Computed values

Task: estimate the LDA result for a neutral vacant palladium site (VPd) (12-fold site) in Pd₈YCaB₂ [P3̄1m] (36-atom host supercell).
Answer: density of electronic states g(E) within roughly 0.4 eV on either side of the Fermi level 0.311 states/eV per atom

Q: What does HSE06 give for Mg₃Se₂Te [Cc]?
A: The mean atomic volume is 29 Å³ per atom.